Simulation summary

compound	symmetry	case	theory	remark	distance from the N defect atom to the nearest Cu site of the perfect lattice [Å]
Cu2Al3	P-3m1	N at a vacancy of Cu near Cu on Al's site, replacing one 1a Al atom	r²SCAN	may depend on the cell's size	1.05